First-principles data

FeGaMn2 (No. 216), (001) plane strained biaxially by -3%
functional: revTPSS
density of states within about 0.2 eV of the Fermi level: 1.073 states/eV per atom
mean Fermi velocity: 1.633 10⁵ m/s
spin polarisation near the Fermi level: 10.41 %
largest spin moment on one atom: 2.720 μB